a free-standing (001) film of 6 cation layers cut from polar orthorhombic (Pca21) Hf0.5Zr0.5O2, polar axis c, Hf and Zr in alternate planes, 1×2 cell, with 2 × (OH⁻ added on the positive face and H⁺ added on the negative face), doped with 1 Ca for Hf and 1 O vacancy per 53 Å² cell, dopants in the middle layers by LDA on r2SCAN+rVV10 geometries (remark: not checked against measurements; includes a rearrangement of a face; sensitive to the arrangement of H; its sign can depend on which middle layer the dopants took) => change on doping in the vacuum-level step (polarization's positive face minus polarization's negative face) -0.41 eV
F-43m GaSb host with tin incorporated at 3.12% of the gallium lattice positions (5.5×10²⁰ cm⁻³), without spin-orbit coupling, r2SCAN+rVV10 cell size and shape kept as before doping, periodically spaced neutral dopants by DFT (r2SCAN) (remark: not checked against measurements) => energy of the conduction valley at L relative to the band edge (undoped host) 0.194 eV, change on doping in the energy of the conduction valley at L relative to the band edge -0.016 eV, energy of the conduction valley at 0.81 of the way from Γ to X relative to the band edge (undoped host) 0.557 eV, change on doping in the energy of the conduction valley at 0.81 of the way from Γ to X relative to the band edge -0.016 eV
amorphous In-Ga-Zn oxide (In:Ga:Zn = 5:1:6), In atom (bonded to 5 O; 3.97 Å from the defect) at interstitial H (charge -1; as a hydroxyl; nearest metals Zn at 2.4 Å, Zn at 2.4 Å, In at 2.6 Å, In at 2.7 Å and Ga at 3.1 Å) by DFT (r2SCAN) (remark: such values missed their lab check, which had only other elements; a learned potential made the glass; it may ionize in a larger cell; metals trap two of the electrons, and in HSE06 such forms are almost never as stable as charge +1) => quadrupole coupling C_Q of ¹¹⁵In 269 MHz, field-gradient asymmetry η 0.70
amorphous Ga-Zn oxide (Ga:Zn = 5:1), O atom (neighbours Ga at 1.79 Å (which has 4 O), Ga at 1.91 Å (5 O), Ga at 2.01 Å (4 O); 2.52 Å from the defect) at interstitial H (charge -1; as H on metal; nearest metals Ga at 1.6 Å, Ga at 2.3 Å, Ga at 2.6 Å, Ga at 3.0 Å and Ga at 3.2 Å) by HSE06 on r2SCAN geometries (remark: such values missed their lab check; a learned potential made the glass; usually not the lowest form at this charge) => quadrupole coupling C_Q of ¹⁷O 5.60 MHz, field-gradient asymmetry η 0.69
a-InZnO (In:Zn = 1:1), O atom (bonded to 1 In and 3 Zn; 3.42 Å from the defect) at interstitial H (charge +1; as a hydroxyl; nearest metals In at 2.4 Å, Zn at 2.4 Å, In at 2.7 Å, Zn at 2.7 Å and In at 2.7 Å) by LAK on r2SCAN geometries (remark: such values missed their lab check; a learned potential made the glass; the sign means little, as η is near 1) => quadrupole coupling C_Q of ¹⁷O -2.45 MHz
Ti-doped Σ9 (114)[11̄0] symmetric tilt grain boundary in bcc W, solute on the W site 2.1 Å away from the interface plane, boundary area of 0.85 nm² per solute atom by DFT (r2SCAN) (remark: this method missed its lab check) => segregation energy from a substitutional site in bulk W (negative if bound) 0.27 eV
amorphous indium gallium zinc oxide with an atomic ratio of In:Ga:Zn = 1:4:1, Ga atom (bonded to 4 O; 3.48 Å from the defect) (the higher in coupling of 2 such) at an O vacancy (charge +2; the missing O was bonded to 3 Ga; nearest metals Ga at 2.4 Å, Ga at 2.7 Å, Ga at 2.9 Å, Ga at 3.3 Å and Ga at 3.5 Å) by LAK on r2SCAN geometries (remark: such values missed their lab check; a learned potential made the glass) => quadrupole coupling C_Q of ⁷¹Ga 22.2 MHz
(111) facet of MgO, hydroxylated to 13.1 bridging OH per nm², O atom (in C5H7O2, which has no bond to the surface; bonded to C; accepting 2 H bonds from O; one of 2 alike) of reacted acetylacetone (enol) (split into C5H7O2 (with no bond to the surface) and H (on O)), at a coverage of 1.09/nm² by HSE06 ΔSCF on r2SCAN+rVV10 geometries (remark: not checked against measurements; other products may be lower) => core-level O 1s binding-energy shift (relative to O bonded to C in gaseous Hacac) -2.83 eV
orthorhombic antipolar Hf₀.₅Zr₀.₅O₂ (space group No. 61, Pbca) containing potassium on 6.25% of its cation sites and charge-balancing oxygen vacancies on 4.69% of its O sites, cell and ions relaxed to zero stress, single Hf₁₅Zr₁₅K₂O₆₁ SQS cell by DFT (PBEsol) (remark: not checked against measurements; a more distorted form of the stress-free polar phase is lower) => energy relative to the polar Pca21 phase -24.7 meV per formula unit
the reaction WCl6* → WCl5* + Cl* on Si-terminated tetragonal WSi2(112) precovered with 14.5 Si per nm², 1.24 nm² cell by harmonic transition-state theory on r2SCAN+rVV10//rev-vdW-DF2 (remark: the same calculation in rev-vdW-DF2 missed its lab check on clean surfaces' barriers; the layer rearranges into a lower form than its reference; an adsorbed state may be short-lived; the search may have missed a lower arrangement of the layer) => log10 of the forward rate constant in s⁻¹ (200 °C) 12.1, log10 of the forward rate constant in s⁻¹ (300 °C) 12.2, log10 of the forward rate constant in s⁻¹ (400 °C) 12.2
amorphous indium gallium zinc oxide with an atomic ratio of In:Ga:Zn = 10:1:1, In atom (with a share of the trapped electrons; neighbours O at 2.10, 2.20, 2.24 and 2.26 Å; nearest metal In at 2.75 Å; 2.78 Å from the defect) at an O vacancy holding one H (charge -1; as H on metal; the missing O was bonded to 4 In; nearest metals In at 2.0 Å, In at 2.4 Å, Zn at 2.6 Å, In at 2.8 Å and In at 2.8 Å) by LAK ΔSCF on r2SCAN geometries (remark: not checked against measurements; a learned potential made the glass; it may ionize in a larger cell; metals trap two of the electrons, and in HSE06 such forms are almost never as stable as charge +1; includes a lasting rearrangement of the glass; without the cell's charged background, about 0.2 eV higher per unit of positive charge) => core-level In 3d binding-energy shift (relative to its element's mean in the defect-free film) -0.21 eV
slab of Si(111) whose top-layer atoms are each capped with one H, etch step (*Si)3SiBr + H2O(g) → (*Si)2SiBr(OH) + *SiH (H2O breaking the Si-Si back bond), 1.15 nm² slab model by r2SCAN+rVV10 => change in the cell's outward dipole (after the step, with any gaseous product gone, from the surface before the step) 0.09 e Å
V_As near the In₀.₅Al₀.₅As/In₀.₅Ga₀.₅As(001) interface, with the In₀.₅Al₀.₅As pseudomorphic, distance into In₀.₅Al₀.₅As from interface 1: 5.1 Å, first coordination shell of 2 Al and 2 In by TASK (remark: one site in one model; one charge is only metastable; includes a wider rearrangement of the stack; the same calculation in HSE06 missed its lab check) => transition level above valence band of In0.5Ga0.5As (-1/-2) 1.39 eV
clean InAs(001) with the β2(2×4) reconstruction, neutral Zn atom on In's site, lateral cell area of 2.96 nm² by r2SCAN+rVV10 (remark: this method missed its lab check; a carrier lies partly on the slab's underside; may include the trapping of the dopant's carrier) => segregation energy from the sixth atomic layer to the second atomic layer (a fourfold site) (negative if favourable) 0.21 eV, segregation energy from the sixth atomic layer to the second atomic layer (a threefold site) (negative if favourable) -0.18 eV, segregation energy from the sixth atomic layer to the fourth atomic layer (negative if favourable) -0.11 eV
amorphous indium gallium zinc oxide with an atomic ratio of In:Ga:Zn = 4:1:1, O atom (bonded to 2 In and 1 Ga; 3.82 Å from the defect) at an O vacancy (charge +2; the missing O was bonded to 2 In and 1 Ga; nearest metals In at 2.0 Å, Ga at 2.1 Å, In at 2.7 Å, Zn at 3.1 Å and Ga at 3.1 Å) by DFT (r2SCAN) (remark: such values missed their lab check; a learned potential made the glass) => quadrupole coupling C_Q of ¹⁷O 4.44 MHz, field-gradient asymmetry η 0.36
diniobium nitride (P3̄1m), vanadium diffusion by exchange with a vacancy, Nb-site species + V_Nb pair, chemical-potential range cut off by elemental precipitation or spontaneous vacancies, stability against other compounds not imposed by PBEsol on r2SCAN geometries (remark: the same calculation in r2SCAN missed its lab check; diffusion in real samples may be far faster) => activation energy of diffusion with equilibrium vacancies (Nb-rich) 6.09 eV, activation energy of diffusion with equilibrium vacancies (N-rich) 4.48 eV
the aqueous cleavage of the Si-O bond of Si(OSiH3)(CH3)2-OSiH3 (a cluster model of a low-k organosilicate) by F⁻, 3 further explicit waters, etchant at 1 mol/L, associative path by ωB97M-V/SMD//B3LYP-D4 (remark: this method missed its lab check) => Gibbs energy barrier at 25 °C (largest rise from the reactants or any minimum reached first) 82.4 kJ/mol, log10 of the Eyring rate per bond in s⁻¹ (25 °C, 1 mol/L of etchant) -1.6, log10 of the second-order Eyring rate constant per bond in L mol⁻¹ s⁻¹ (25 °C, dilute limit) -1.6
HfO2 (Pca21), C on O's site next to Ta on Hf's site, charge 0, spin 1/2, on the O site with 3 Hf at a mean 2.10 Å, about C1 symmetry, nucleus: O with 4 Hf at 2.13 to 2.25 Å, 2.83 Å from the atom with the most spin by hybrid DFT (HSE06) (remark: this charge is never the stable one; the electron may be partly the host's own) => net p spin on the atom (in its PAW sphere) 0.016 electrons
zirconium trialuminide (Pm3̄m), disorder due to antisite defects, long-range order parameter S = 0.00, with 1 fully ordered and 0 fully disordered, static lattice, directionally averaged by r2SCAN + Kubo-Greenwood on PBEsol geometries (remark: not checked against measurements; the lattice partly rebuilt itself on relaxing; a cell changed shape, which a film might not allow) => residual resistivity 152 μΩ cm
a-GaZnO (Ga:Zn = 1:2), Zn atom (neighbours O at 1.93, 2.00, 2.06 and 2.11 Å; nearest metal Zn at 2.70 Å; 3.72 Å from the defect) at an O vacancy holding one H (charge 0; as H on metal; the missing O was bonded to 1 Ga and 3 Zn; nearest metals Ga at 2.0 Å, Zn at 2.0 Å, Zn at 2.5 Å, Zn at 2.5 Å and Zn at 2.8 Å) by DFT (r2SCAN) (remark: not checked against measurements; a learned potential made the glass; the isotropic part lacks core polarization; this form is never the stable one in HSE06) => isotropic ⁶⁷Zn hyperfine coupling 11.9 MHz, principal ⁶⁷Zn hyperfine value (smallest in size) 10.6 MHz, principal ⁶⁷Zn hyperfine value (middle in size) 11.1 MHz, principal ⁶⁷Zn hyperfine value (largest in size) 13.9 MHz
rhombohedral LaAlO3 (R-3c), Ca on La's site, in its lowest form at each charge by hybrid DFT (HSE06) (remark: rough, as the host's stress is far from linear; not checked against measurements) => relaxation volume (charge +1, Fermi level at the valence band top) -1.2 Å³, relaxation volume (charge +1, Fermi level at the conduction band bottom) -2.7 Å³
step Ru(acac)2(CO)₂* → Ru(CH₃C(O)CHC(CH₂)O)(acac)(CO)₂* + H* on the (0001) face of ruthenium precovered by 5.0 O atoms per nm², 1.59 nm² cell, acac: acetylacetonate by r2SCAN+rVV10//rev-vdW-DF2 (remark: the same calculation in rev-vdW-DF2 missed its lab check on clean surfaces' barriers) => activation barrier from the adsorbed reactant 0.05 eV, energy of the transition state less that on the clean surface, both relative to the gas 0.40 eV
the reaction Al(CH3)3* → Al(CH3)2* + CH3* on Mo(110) precovered with 5.3 I per nm², 1.12 nm² cell by optB88-vdW//rev-vdW-DF2 (remark: the same calculation in rev-vdW-DF2 missed its lab check on clean surfaces' barriers; getting through the layer probably has a higher barrier; DFT didn't follow the whole path) => activation barrier from the adsorbed reactant 0.34 eV, energy of the transition state relative to the gas-phase reactant -0.27 eV
decomposition of adsorbed Ir(Me-amd)(CO)₂ into Ir(CH₃NC(CH₃)NCH₂)(CO)₂* plus H* on iridium ((111) facet) preloaded with 23.6 B per square nanometre, 1.61 nm² cell, Me-amd: N,N'-dimethylacetamidinate by rev-vdW-DF2 (remark: this method puts whole depositions too far uphill; the surface itself rearranges; the layer rearranges into a higher form than its reference, and a lower one may exist; the search may have missed a lower arrangement of the layer) => reaction energy (each species adsorbed separately) -2.36 eV
cation-codoped polar orthorhombic Hf₀.₅Zr₀.₅O₂ containing Al (3.12% of cation sites) and P (3.12% of cation sites), cell and ions relaxed to zero stress, single Hf₁₅Zr₁₅AlPO₆₄ SQS cell by hybrid DFT (HSE06) => mean static permittivity (at fixed strain) 24.4, static permittivity along the long axis a (at fixed strain) 19.0, static permittivity along b (at fixed strain) 26.0, static permittivity along the polar axis c (at fixed strain) 28.3
SrF₂(111) facet, reaction Sr(CH3COO)* + F* + CH3COOH(g) → Sr(CH3COO)2* + HF(g) at a top Sr atom (originally bonded to 7 F), A = 1.29 nm² per surface cell by RPBE//r2SCAN+rVV10 (remark: not checked against measurements) => reaction energy of the ligand's uptake 0.61 eV
amorphous In-Zn oxide (In:Zn = 1:5), Zn atom (neighbours O at 1.91, 1.96 and 2.13 Å; H at 1.79 Å; nearest metal Zn at 2.67 Å; 1.79 Å from the defect) at an O vacancy holding one H (charge -1; as H on metal; the missing O was bonded to 1 In and 3 Zn; nearest metals Zn at 1.8 Å, Zn at 2.0 Å, Zn at 2.2 Å, In at 2.7 Å and Zn at 3.0 Å) by HSE06 on r2SCAN geometries (remark: such values missed their lab check; a learned potential made the glass; it may ionize in a larger cell; metals trap two of the electrons, and in HSE06 such forms are almost never as stable as charge +1; includes a lasting rearrangement of the glass) => quadrupole coupling C_Q of ⁶⁷Zn -26.0 MHz, field-gradient asymmetry η 0.35
β-Si3N4 (P63/m), Sr on Si's site, charge -2, Sr relaxed off the site, like an interstitial beside a vacancy, no free-carrier scattering, 1e20 defects/cm³ by HSE06 (partly with r2SCAN force constants) + T-matrix and Boltzmann transport (remark: the same calculation in r2SCAN missed its lab check on dopants that give free carriers; the defect's scattering is probably a little low; this method makes the pure crystal's conductivity far too high) => mean phonon-defect scattering rate (2 THz) 3.7 ns⁻¹, mean phonon-defect scattering rate (3 THz) 86 ns⁻¹, mean phonon-defect scattering rate (4 THz) 140 ns⁻¹, mean phonon-defect scattering rate (6 THz) 170 ns⁻¹, mean phonon-defect scattering rate (8 THz) 240 ns⁻¹, mean phonon-defect scattering rate (12 THz) 200 ns⁻¹
wurtzite ZnO with S on 8.33% of the anion sites, stress-free, Zn48O44S4 cell by DFT (r2SCAN) (remark: the same calculation in r2SCAN+rVV10 missed its lab check) => optical permittivity perpendicular to c 4.46, optical permittivity along c 4.60
tantalum (P4₂/mnm), nickel impurity atoms dissolved by RPBE on r2SCAN geometries (remark: the same calculation in r2SCAN missed its lab check; this route is in doubt) => equilibrium activation energy of diffusion as an interstitial, from its most stable site 2.73 eV
polar tetragonal (P4mm) BaTiO₃(001) slab between the (001) faces of two short-circuited iron electrodes, 16 cation planes thick, ending in TiO2 below and BaO above, bcc Fe strained to fit the film, abrupt single-domain model, polarized away from the top interface, at the interface that the polarization points away from by r2SCAN+rVV10 (remark: not checked against measurements) => distance from the film's outermost cations to the electrode's first plane 2.51 Å, buckling of the electrode's first plane 0.54 Å, Bader charge of the nearer half of the electrode 1.30 e/nm², mean magnetic moment in the electrode's first plane 3.00 μB, mean Bader charge of the film's outermost O -1.33 e, greatest height of the film's O beyond its outermost cations 0.31 Å
one additional Co atom in an sp²-bonded amorphous BN network, averaged over cells with only the lowest-energy site of each counted by r2SCAN+rVV10 on r2SCAN geometries (remark: not checked against measurements; the glass is a bond-switching model) => transition level above valence band (+2/+1) 0.61 eV